DFT results

Formula	Functional	Result
Ni_Al defect 4.1 Å beneath the Al/Co-terminated (110) surface of CoAl	rev-vdW-DF2	Ni height above the topmost atoms of the clean surface -4.13 Å; deviation of the nickel atom from the regular lattice position 0.01 Å; shortest Ni–Co distance 2.43 Å; shortest Ni–Al distance 2.80 Å; partial charge on Ni from Bader analysis -0.22 e; maximum host-atom displacement 0.04 Å
one Ni atom filling a monovacancy 1.8 Å beneath the Rh(100) surface	rev-vdW-DF2	Ni height above the topmost atoms of the clean surface -1.88 Å; deviation of the nickel atom from the regular lattice position 0.05 Å; shortest Ni–Rh distance 2.61 Å; partial charge on Ni from Bader analysis 0.21 e; maximum host-atom displacement 0.06 Å
Ni in place of one Cu atom 2.1 Å below the Cu(111) surface	rev-vdW-DF2	Ni height above the topmost atoms of the clean surface -2.06 Å; deviation of the nickel atom from the regular lattice position 0.00 Å; shortest Ni–Cu distance 2.51 Å; partial charge on Ni from Bader analysis -0.07 e; maximum host-atom displacement 0.03 Å
single Ni_Si defect 4.4 Å beneath the Si-terminated t-MoSi2(112) surface	rev-vdW-DF2	Ni height above the topmost atoms of the clean surface -4.30 Å; deviation of the nickel atom from the regular lattice position 0.09 Å; shortest Ni–Si distance 2.46 Å; shortest Ni–Mo distance 2.66 Å; partial charge on Ni from Bader analysis -0.32 e; maximum host-atom displacement 0.27 Å